KCaNpBr6 [P-31c, trigonal] / r2SCAN+rVV10 shifted to the HSE06 gap / zero-frequency electronic refractive index 1.70 / optical dielectric constant 2.90 / optical constant n at 589 nm 1.73 / long-wavelength birefringence 0.033 / Δn(589 nm) 0.038 / Abbe number V_d 38
C14H20Cl2N2Na2O7S2 [C2, monoclinic] / r2SCAN+rVV10 shifted to the HSE06 gap / zero-frequency electronic refractive index 1.72 / optical dielectric constant 2.94 / optical constant n at 589 nm 1.75 / long-wavelength birefringence 0.133 / Δn(589 nm) 0.149 / Abbe number V_d 31
Ba3Bi2O6 [I4/mmm, tetragonal] / r2SCAN shifted to the HSE06 gap + spin-orbit coupling / zero-frequency electronic refractive index 2.45 / optical dielectric constant 6.00 / optical constant n at 589 nm 2.59 / long-wavelength birefringence 0.273 / Δn(589 nm) 0.296 / threshold energy for direct absorption of 1 per micrometer 1.33 eV
RbGaBP2O8(OH) [P2_1/c, monoclinic] / r2SCAN shifted to the HSE06 gap / zero-frequency electronic refractive index 1.58 / optical dielectric constant 2.48 / optical constant n at 589 nm 1.59 / long-wavelength birefringence 0.012 / Δn(589 nm) 0.012 / Abbe number V_d 86